Simulation summary

r2SCAN meta-GGA run on orthorhombic Cu4LaSi2 [Cmmm, no. 65] finished: density = 6.88 g/cm³, energy above competing phases = 44 meV/atom, cohesive energy = 4.52 eV/atom, states at Fermi level = 0.29 per eV per atom
r2SCAN+rVV10 run on orthorhombic CdHgSbBr [Pmma, no. 51] finished: density = 6.25 g/cm³, energy above competing phases = 52 meV/atom, cohesive energy = 1.95 eV/atom
r2SCAN meta-GGA run on monoclinic AlAu5 [C2/m, no. 12] finished: density = 16.37 g/cm³, energy above competing phases = 35 meV/atom, cohesive energy = 3.59 eV/atom, states at Fermi level = 0.27 per eV per atom
r2SCAN+U run on triclinic copper(II) tungstate finished: density = 7.73 g/cm³, energy above competing phases = -7 meV/atom; vs measured: density = 7.5 g/cm³ (298 K)
r2SCAN+U run on rhombohedral NiCsAsO4 [R-3, no. 148] finished: density = 4.75 g/cm³, energy above competing phases = -29 meV/atom
r2SCAN meta-GGA run on antifluorite dicalcium stannide finished: density = 3.08 g/cm³, energy above competing phases = 12 meV/atom, cohesive energy = 3.23 eV/atom; vs measured: Ca2Sn (Pnma): density = 3.47 g/cm³ (single crystal, 273 K)
r2SCANh run on monoclinic RuSn7Zn8Cu16S32 [Cm, no. 8] finished: density = 4.62 g/cm³, energy above competing phases = 31 meV/atom
r2SCAN meta-GGA run on tetragonal NiCa2N2 [I4/mmm, no. 139] finished: density = 3.63 g/cm³, energy above competing phases = -55 meV/atom, cohesive energy = 4.53 eV/atom
GGA-PBEsol run on orthorhombic W3B2 [Cmmm, no. 65] finished: density = 16.74 g/cm³, energy above competing phases = 24 meV/atom, states at Fermi level = 0.40 per eV per atom
r2SCAN meta-GGA run on tetragonal LaCaN [P4/nmm, no. 129] finished: density = 4.29 g/cm³, energy above competing phases = 54 meV/atom, cohesive energy = 4.57 eV/atom, states at Fermi level = 0.45 per eV per atom
r2SCAN meta-GGA run on alpha-copper(II) orthovanadate [P-1, no. 2] finished: density = 4.50 g/cm³, energy above competing phases = 7 meV/atom; vs measured: density = 4.5 g/cm³ (mcbirneyite, calculated from X-ray cell)
r2SCAN meta-GGA run on cubic HfPa15N16 [Im-3m, no. 229] finished: density = 13.49 g/cm³, energy above competing phases = 13 meV/atom, cohesive energy = 7.32 eV/atom, states at Fermi level = 0.54 per eV per atom
r2SCAN meta-GGA run on CuMgInTe3 [Cm] finished: density = 5.14 g/cm³, energy above competing phases = 25 meV/atom, cohesive energy = 3.04 eV/atom
r2SCAN+rVV10 run on trigonal ZrBaTeO6 [P-31c, no. 163] finished: density = 5.22 g/cm³, energy above competing phases = 21 meV/atom, cohesive energy = 5.67 eV/atom
r2SCAN+rVV10 run on MgNb2O6 [Pbcn] finished: density = 5.02 g/cm³, energy above competing phases = -59 meV/atom, cohesive energy = 6.64 eV/atom; vs measured: density = 4.99 g/cm³ (magnocolumbite)
r2SCAN meta-GGA run on monoclinic Hf36C30N [C2/m, no. 12], treated as non-magnetic finished: density = 12.57 g/cm³, cohesive energy = 7.98 eV/atom, states at Fermi level = 0.204 per eV per atom